Computed values

* Pu3PbTl2O12 in C2: r²SCAN shifted to the HSE06 gap long-wavelength index of refraction 2.32, high-frequency dielectric constant ε∞ 5.39, n at 589 nm 2.51, long-wavelength refractive-index anisotropy 0.075, double refraction for 589 nm light 0.158, E_onset (direct absorption, α = 1/μm) 2.49 eV
* HfMnLi2O4 in I-4m2: r²SCAN+U shifted to the HSE06 gap long-wavelength index of refraction 1.94, high-frequency dielectric constant ε∞ 3.75, n at 589 nm 1.97, long-wavelength refractive-index anisotropy 0.033, double refraction for 589 nm light 0.034, Vd 37